Q: What does DFT-PBEsol give for the band of the Ga-O stretch of OH bonded to Ga and Hf (one mode per cell) at the reacting site after the step O-H* + HfCl4 → O-HfCl3* + HCl on amorphous InGaZnO4 with 6.9 OH/nm² (1.2 nm² cell) (remark: one small patch, and a learned potential made the glass; the product may have lower forms)?
A: The ⟨d⟩ of the stretching bonds is 1.923 angstrom.

Task: estimate the r2SCAN+rVV10 result for the band of the symmetric N-C stretch of CH3 bonded to N (2 modes per cell) at the reacting site after the step O-H* + HfCp(NMe2)3 → O-Hf(C5H5)(NMe2)2* + HNMe2 on α-cristobalite SiO2(101) with 4.9 single silanols per nm² (1.6 nm² cell) (remark: the product may have lower forms).
Answer: ⟨d⟩ of the stretching bonds 1.458 angstrom, interatomic force constant along the bond axis, from the Cartesian Hessian 19.3 eV/Å² and contribution of the assigned motion to the band 76 %

Q: What does r2SCAN+rVV10 give for the band of the N-H stretch of weakly hydrogen-bonded NH bonded to two Si (one mode per cell) at the reacting site after the step N-HfCl3* + N2H4 → N-HfCl2(NHNH2)* + HCl (earlier: HfCl4 binds at N-H and loses Cl as HCl) on β-Si3N4(0001) covered with NH2 (6.0 nm⁻²) and NH (6.0 nm⁻²) (1.5 nm² cell) (remark: the product may have lower forms)?
A: The ⟨d⟩ of the stretching bonds is 1.019 angstrom, the interatomic force constant along the bond axis, from the Cartesian Hessian is 39.1 eV/Å² and the H···Cl hydrogen bond distance is 2.67 angstrom.

Task: estimate the DFT-PBEsol result for the band of the antisymmetric Ru-C stretch of CH bonded to two C and Ru (mixed with the skeletal bend at C bonded to three C and Ru; skeletal bend at CH bonded to two C and Ru; the lower in wavenumber of 2 such; one mode per cell) at the reacting site after the step Ru(EtCp)2 → C14H17Ru* + H* (Ru(EtCp)2 dissociates at a C-H bond of an ethyl's CH3) on (2×2)-O/Ir(111), 0.25 ML in fcc hollow sites (1.0 nm² cell) (remark: the product may have lower forms).
Answer: ⟨d⟩ of the stretching bonds 2.165 angstrom